In5GaPSb5 (Cm), neutral indium-site vacancy (V_In) (site 5 of 5), 36-atom simulation cell, with respect to the elemental phases; PET-OMAD-S (machine-learned potential); defect formation enthalpy ΔH_f: 1.84 eV
copper gallium tin selenide CuGaSnSe4 (I-4), neutral copper antisite on the gallium site (Cu_Ga), 35-atom simulation cell, with respect to the elemental phases; vdW-DF3-opt1 (remark: doubtful: it includes the strain energy of another functional's geometry); defect formation enthalpy ΔH_f: 1.60 eV
WAl5 intermetallic (P6322), iron-for-aluminum substitution (Fe_Al) (site 2 of 3), 1 out of 40; r2SCAN meta-GGA; D(E) averaged from about 0.4 eV below to about 0.4 eV above E_F: 0.201 states/eV per atom; near-E_F spin polarization: -9.34 %; largest on-site spin moment: 2.850 μB
cerium disulfide (P4/nmm), selenium-for-sulfur substitution (Se_S) (8-fold site), 1 out of 16; DFT (PBEsol) (remark: doubtful: the cells may be in different spin or electronic states, so their differences needn't come from the stated change); M_tot per cell: 1.558 μB
V2Ru intermetallic (P-3m1), (10-10) face, t_film = 10.7 Å; HSE12s (remark: doubtful: it includes the strain energy of another functional's geometry); surface energy γ: 2.92 J/m^2
Sc3Rh2In3 intermetallic (P-62m), tin-for-indium substitution (Sn_In), 1 out of 9; r2SCAN-L; D(E) averaged from about 0.4 eV below to about 0.4 eV above E_F: 0.610 states/eV per atom
Ba2CuSi2O7 (P-421m), bismuth-for-silicon substitution (Bi_Si), 1 out of 8; HSE06 hybrid DFT; substitution energy: 8.36 eV
FeCo2Ga (Fm-3m), Hf substituting for Ga, 12.5% Hf; rVV10; D(E) averaged from about 0.4 eV below to about 0.4 eV above E_F: 0.529 states/eV per atom; near-E_F spin polarization: -15.54 %; M_tot per cell: 40.8 μB; largest on-site spin moment: 2.844 μB
In3Ga3STe5 (Cm), two-dimensional structure, 1 ML; rVV10; hole eff. mass (directional harmonic avg.): 0.414 m₀
manganese titanium selenide Mn2TiSe4 (Cm), (010) face, t_film = 8.7 Å; r2SCAN+rVV10; D(E) averaged from about 0.2 eV below to about 0.2 eV above E_F: 0.204 states/eV per atom; near-E_F spin polarization: 99.70 %; largest on-site spin moment: 4.501 μB
Hf4CuGa (P4/mcc); r2SCAN meta-GGA; D(E) averaged from about 0.4 eV below to about 0.4 eV above E_F: 1.039 states/eV per atom
magnesium metasilicate post-perovskite, chromium-for-silicon substitution (Cr_Si), 25% Cr-doped; r2SCAN+rVV10; calculated E_LUMO − E_HOMO: 0.647 eV